Simulation summary

| formula | system | functional | remark | ground-state partial charge on Ga from Bader analysis [e] | Bader charge on Ga in the core-hole state, including the charge of the hole [e] |
|---|---|---|---|---|---|
| InGaZnO4 (amorphous, 6.9 surface OH per nm²) | surface Ga atom (bonded to 3 O, and to O of the adsorbate; 1.2 Å below the adsorbate-free surface's top heavy atom) beside intact adsorbed Si(OEt)4, coverage 0.86 per nm² | r2SCAN on r2SCAN+rVV10 geometries | one small patch, and a learned potential made the glass; the surface is metastable, as it has a lower form; partly dissociated, with a bond stretched by over 18%; a bond of the surface opens | 1.91 | 2.31 |